1. Zr6CuO in P-1, (121) surface, ending in 2 Zr over Zr2CuO: r²SCAN tensile surface stress averaged over directions 1.2 N/m
2. (101) Ni₂NdAs₂ surface in I4/mmm, top layer As, then Ni: r²SCAN tensile surface stress averaged over directions 1.7 N/m
3. (100) InBiSe₂ surface in C2/m, top layer half a plane of Bi, then half a plane of Bi and 2 Se: r2SCAN+rVV10 tensile surface stress averaged over directions -0.3 N/m
4. CePdGa6 in P4/mmm, (102) surface, ending in Ga over Ga and Ga: r²SCAN tensile surface stress averaged over directions 1.2 N/m
5. CaCuBi in P63/mmc, (10-10) surface, ending in Cu (out of CuBi) over Bi (out of CuBi) and 2 Ca: r2SCAN+rVV10 tensile surface stress averaged over directions -0.2 N/m
6. (001) ordered In₀.₅Ga₀.₅Bi surface in I-42d, top layer half a plane of Bi, then InGa: r2SCAN+rVV10 tensile surface stress averaged over directions 0.5 N/m
7. (101) Mn₂YSi₂ surface in I4/mmm, top layer half a plane of Y, then Mn: r²SCAN tensile surface stress averaged over directions -0.6 N/m
8. (100) RhLaAsN surface in P4/nmm, top layer RhLaAsN, then RhLaAsN: r²SCAN tensile surface stress averaged over directions -0.1 N/m
9. (110) PbSr surface in Cmcm, top layer Sr, then Pb: r²SCAN tensile surface stress averaged over directions 0.1 N/m
10. (001) TiSi2-type titanium digermanide surface, top layer TiGe₂, then TiGe₂: r²SCAN tensile surface stress averaged over directions 3.1 N/m
11. BaAlGeF in P4/nmm, (100) surface, ending in BaAlGeF over BaAlGeF: r²SCAN tensile surface stress averaged over directions 0.2 N/m
12. Ba6Os2ON6 in R-3, (10-11) surface, ending in N over Ba and OsN: r²SCAN tensile surface stress averaged over directions 0.3 N/m
13. (101) tetragonal potassium hydrogen fluoride surface, top layer half a plane of K, then F: r²SCAN tensile surface stress averaged over directions 0.1 N/m
14. (041) HfCuTlSe₃ surface in Cmcm, top layer half a plane of HfSe₂, then Se: r²SCAN tensile surface stress averaged over directions 0.0 N/m
15. (10-1) VHgAgO₄ surface in C2, top layer O, then O: r²SCAN tensile surface stress averaged over directions -0.1 N/m
16. (001) Al₃CuNi₂ surface in P4/mmm, top layer half a plane of Cu, then Al: r²SCAN tensile surface stress averaged over directions 2.8 N/m